crystal & system & functional & remark & H_rel (298 K, separated reactants as zero) [kJ/mol] \\
\hline
reactant complex of the gas-phase reaction MoH2Cp2 + SiCl(OSiH3)3 → MoHCp2Cl + SiH(OSiH3)3 & singlet; second reactant: a molecular model of a chloride; surface modeled: silica & PW6B95-D3(BJ)//ωB97X-D3(BJ) & not checked against measurements & -38.8 \\
pre-reactive complex in the gas-phase reaction of MoF5 with (CH3)3CNH2 forming Mo((CH3)3CNH)F4 and HF & doublet & r2SCAN-D4//ωB97X-D3(BJ) & not checked against measurements & -150.3 \\
reactant complex of the gas-phase reaction MoCp2 + Si(OH)(NH2)3 → MoH(OSi(NH2)3)Cp2 & triplet; second reactant: a molecular model of a silanol on nitride; surface modeled: silicon nitride & PW6B95-D3(BJ)//ωB97X-D3(BJ) & not checked against measurements & -29.2 \\
an intermediate of the gas-phase reaction Mo(N(CH3)2)4 + cyclo[NHSiH2NHSiH2] → Mo(NHSiH2NHSiH2N(CH3)2)(N(CH3)2)3 & singlet, whose only reacting bonds are the old Mo-N and the old Si-N and the new Si-N, off the path; second reactant: a molecular model of a silazane ring of two Si; surface modeled: silicon nitride & PBE0-D3(BJ)//ωB97X-D3(BJ) & not checked against measurements; a structure keeps a stray imaginary mode & -35.0 \\
reactant complex of the gas-phase ligand exchange Sn(N(CH3)2)4 + Al(CH3)3 → Sn(N(CH3)2)3(CH3) + Al(N(CH3)2)(CH3)2 & singlet & r2SCAN-D4//ωB97X-D3(BJ) & not checked against measurements & -109.5 \\
post-reaction complex for the gas-phase ligand metathesis WBr5 + GeH4 → WHBr4 + GeH3Br & doublet & PBE0-D3(BJ)//ωB97X-D3(BJ) & not checked against measurements; strong spin-orbit coupling is left out & -22.1 \\
intermediate of the gas-phase ligand exchange Ir(CH2CHCHCH2)Cp + AlCl3 → Ir(CH2CHCHCH2)Cl + AlCpCl2 & singlet, with both the old and the new bonds & ωB97M-V//ωB97X-D3(BJ) & not checked against measurements & 2.9 \\
product complex of the gas-phase protolysis Co(EtCp)2 + HCl → Co(EtCp)Cl + EtCpH & doublet; EtCpH: 1-ethylcyclopentadiene & ωB97M-V//ωB97X-D3(BJ) & not checked against measurements & -28.8 \\
product complex of the gas-phase protolysis RuCp2 + CH3C(O)OH → Ru(CH3C(O)O)Cp + CpH & singlet & ωB97M-V//ωB97X-D3(BJ) & not checked against measurements & 92.5 \\
product complex of the gas-phase protolysis Rh(Me-amd)(CO)2 + CH3SH → Rh(CH3S)(CO)2 + HMe-amd & singlet; HMe-amd: N,N'-dimethylacetamidine, Me-amd: N,N'-dimethylacetamidinate & PBE0-D3(BJ)//ωB97X-D3(BJ) & not checked against measurements & -104.4 \\
reactant complex of the gas-phase reaction MoH2Cp2 + Si(CH3)(OSiH3)3 → MoH2(CH3)Cp + Si(OSiH3)3(cyclo[CHCHCHCHCH]) & singlet; second reactant: a molecular model of a methyl; surface modeled: a low-k organosilicate & PBE0-D3(BJ)//ωB97X-D3(BJ) & not checked against measurements & -29.2 \\
product complex of the gas-phase protolysis Rh(CH2CHCHCH2)Cp + CH3CH2OH → Rh(CH2CHCHCH2)(CH3CH2O) + CpH & singlet & ωB97M-V//ωB97X-D3(BJ) & not checked against measurements & 96.7 \\